Simulation summary

crystal, system, method, remark, nearest-neighbour distance from the molecule's Mo to surface Si [Å], nearest-neighbour distance from the molecule's O to surface Ti [Å], "z(Mo, precursor) − z(top heavy atom, undisturbed layer) [Å]", net charge of the adsorbed molecule by Bader charge analysis [e]
clean (001) surface of C54-TiSi2, "MoO2Cl2 adsorbed on a full inhibitor layer of (dimethylamino)trimethylsilane (bound by SiMe3(NMe2) → SiC3H9* + C2H6N*; 1.3 per nm²), less one molecule per cell,, supercell area of 1.57 nm²", r2SCAN+rVV10, the slab has a lower form, 2.39, 1.86, -1.4, -2.49